First-principles data

At the r²SCAN level, Bi2O4TeY in P4/mmm shows a Vzz(Y) of -2.65 ×10²¹ V/m², a ηQ(Y) of 0.00, a Vzz(Bi) of -25.7 ×10²¹ V/m², a ηQ(Bi) of 0.00, a Bi quadrupolar coupling constant CQ (absolute value) of 262 MHz and a Bi NQR frequency ν_NQR (highest line) of 43.7 MHz. At the r²SCAN level, AuSSn2 in R-3m shows a Vzz(Sn) of 1.66 ×10²¹ V/m², a ηQ(Sn) of 0.00, a Vzz(S) of 0.55 ×10²¹ V/m², a ηQ(S) of 0.00, a S quadrupolar coupling constant CQ (absolute value) of 0.929 MHz and a S NQR frequency ν_NQR (highest line) of 0.465 MHz.